Calculated properties

| crystal | symmetry | system | theory | remark | result |
|---|---|---|---|---|---|
| 4H-SiC | - | Ti interstitial, total magnetic moment 3 μB for q = +1 and 2 μB for q = 0 | r²SCAN | the spin is unsure; this method missed its lab check | (0/+) donor level above the valence band 2.31 eV; (0/+) donor level below the conduction band 0.30 eV |
| diamond cubic Si | - | Tc interstitial, total magnetic moment 0 μB for q = +1 and 1 μB for q = 0 | r²SCAN | this method missed its lab check | (0/+) donor level above the valence band 0.37 eV; (0/+) donor level below the conduction band 0.41 eV |
| Si2N2O | Cmc21 | Mn on Si's site, in its lowest form at each charge | r²SCAN | not checked against measurements | (2-/-) double acceptor level above the valence band 3.45 eV; pressure coefficient of the (-1/-2) transition level relative to the valence band maximum 41 meV/GPa; pressure dependence of the (-1/-2) level depth below E<sub>C</sub>, d(E<sub>C</sub> − E<sub>T</sub>)/dP 26 meV/GPa |
| in-layer S interstitial in free-standing 2H Janus WSSe monolayer | - | - | HSE06 | the same atoms are lower as another defect; such values missed their lab check | (-/0) acceptor level above the valence band 2.42 eV; (-/0) acceptor level below the conduction band -0.18 eV; absolute (0/-1) transition level (vacuum level = 0) -3.39 eV; (2-/-) double acceptor level above the valence band 2.56 eV; (2-/-) double acceptor level below the conduction band -0.32 eV; absolute (-1/-2) transition level (vacuum level = 0) -3.26 eV |